Simulation summary

compound & case & theory & remark & result \\
\hline
clean Pd(111) surface & C atom (bonded to H, N and C, and to Pd of the surface; one of 2 alike) of intact adsorbed pyridine, surface coverage 0.95 nm⁻² & PBEsol ΔSCF on r2SCAN+rVV10 geometries & not checked against measurements & core-level C 1s binding-energy shift (relative to C bonded to H, N and C in gaseous pyridine, after adding the adsorbate-free surface's work function) -1.13 eV \\
hydroxylated α-Al2O3(0001), with 15.3 bridging OH per nm² & C atom (in a molecule with no bond to the surface; bonded to 3 H and N; one of 2 alike) of intact adsorbed SiMe3(NMe2), coverage 0.73 per nm² & r2SCAN ΔSCF on r2SCAN+rVV10 geometries & not checked against measurements & core-level C 1s binding-energy shift (relative to C bonded to 3 H and N in gaseous SiMe3(NMe2)) -0.74 eV; initial-state part of the C 1s shift (relative to C bonded to 3 H and N in gaseous SiMe3(NMe2)) 0.15 eV; final-state (screening) part of the C 1s shift (relative to C bonded to 3 H and N in gaseous SiMe3(NMe2)) -0.89 eV \\
α-cristobalite SiO$_{2}$(101) slab with a surface F density of 4.9 atoms/nm² & C atom (bonded to 3 H and N; C-N 1.45 Å; one of 3 alike) of intact adsorbed Hf(NEtMe)4, surface coverage 0.61 nm⁻² & PBEsol ΔSCF on r2SCAN+rVV10 geometries & not checked against measurements & core-level C 1s binding-energy shift (relative to C bonded to 3 H and N in gaseous Hf(NEtMe)4, a mean over 4 such atoms) 0.35 eV \\
SiO$_{2}$ on a 4H-SiC(11$\bar{2}$0) substrate & C atom (bonded to 1 C at 1.51 Å and 3 Si at 1.96 to 1.99 Å; 1.6 Å from the defect's centre; 5.5 Å into the 4H-SiC from the interface) at a Si vacancy (charge +2; 6.8 Å into the 4H-SiC from the interface) in a stack & HSE06 ΔSCF & atoms' shifts narrowly missed their lab check; one small model of the interface; atoms move off their sites & core-level C 1s binding-energy shift (relative to the same atom without the defect) 1.87 eV \\
clean Ru(0001) surface & C atom (bonded to H and 2 C, and to Ru of the surface) of intact adsorbed 2,2,6,6-tetramethyl-3,5-heptanedione (enol), surface coverage 0.63 nm⁻² & r2SCAN ΔSCF on r2SCAN+rVV10 geometries & not checked against measurements & core-level C 1s binding-energy shift (relative to C bonded to H and 2 C in gaseous Hthd, after adding the adsorbate-free surface's work function) -0.48 eV; initial-state part of the C 1s shift (relative to C bonded to H and 2 C in gaseous Hthd, after adding the adsorbate-free surface's work function) 2.28 eV; final-state (screening) part of the C 1s shift (relative to C bonded to H and 2 C in gaseous Hthd, after adding the adsorbate-free surface's work function) -2.76 eV \\
clean W(110) surface & C atom (bonded to 2 H, N and C) of intact adsorbed BuNH2, surface coverage 0.88 nm⁻² & RPBE ΔSCF on r2SCAN+rVV10 geometries & not checked against measurements & core-level C 1s binding-energy shift (relative to C bonded to 2 H, N and C in gaseous BuNH2, after adding the adsorbate-free surface's work function) -0.57 eV \\
hydroxyl-covered monoclinic ZrO$_{2}$($\bar{1}$11) with a bridging OH density of 4.5 × 10¹⁴ cm⁻² & C atom (in C10H10ClHf; bonded to H, 2 C and Hf; one of 10 alike) of reacted HfCp2Cl2 (split into C10H10ClHf (on O) and Cl (on Zr)), surface coverage 0.75 nm⁻² & r2SCAN ΔSCF on r2SCAN+rVV10 geometries & not checked against measurements; other products may be lower & core-level C 1s binding-energy shift (relative to C bonded to H, 2 C and Hf in gaseous HfCp2Cl2) -0.60 eV; initial-state part of the C 1s shift (relative to C bonded to H, 2 C and Hf in gaseous HfCp2Cl2) 0.24 eV; final-state (screening) part of the C 1s shift (relative to C bonded to H, 2 C and Hf in gaseous HfCp2Cl2) -0.84 eV \\
hydroxylated ($\bar{1}$11) face of monoclinic-phase HfO$_{2}$ bearing 2.3 terminal and 2.3 bridging OH groups per square nanometer & C atom (bonded to 2 H and 2 C; one of 2 alike) of intact adsorbed butanal, surface coverage 0.76 nm⁻² & HSE06 ΔSCF on r2SCAN+rVV10 geometries & not checked against measurements; a bond of the surface opens & core-level C 1s binding-energy shift (relative to C bonded to 2 H and 2 C in gaseous butanal, a mean over 2 such atoms) -1.34 eV \\